Computed values

Within r2SCAN+rVV10, the etch step *AlF + *NH + HCl(g) → *AlF-Cl + *NH-H (HCl splitting its H-Cl bond over AlF and NH) on AlN(10-10) with all outermost Al and N atoms singly capped by F and H respectively (0.93 nm² cell) is found to have a change in zero-point energy from the adsorbed reactant to the transition state of -0.01 eV, a zero-point energy correction to the TS energy with respect to the isolated reactants of 0.03 eV, a vibrational zero-point correction to ΔE_ads of the unreacted molecule of 0.04 eV and a ZPE correction to the reaction energy (separated reactants → product) of 0.14 eV.
A P-on-N substitution (PN) in InN (neutral, averaged over directions) was studied in r2SCAN + T-matrix and Boltzmann transport (remark: this method missed its lab check), where its k_L (300 K, defect conc. 1e17 cm⁻³) equals 118 W/mK, its lattice thermal conductivity at 300 K for a defect concentration of 1 × 10¹⁸ cm⁻³ equals 116 W/mK, its lattice thermal conductivity at 300 K for a defect concentration of 1 × 10¹⁹ cm⁻³ equals 106 W/mK, its phononic thermal conductivity at 300 K with 1 × 10²⁰ defects per cubic centimeter equals 69.7 W/mK and its κ_ph (T = 300 K, n_def = 1 × 10²¹ cm⁻³) equals 29.9 W/mK.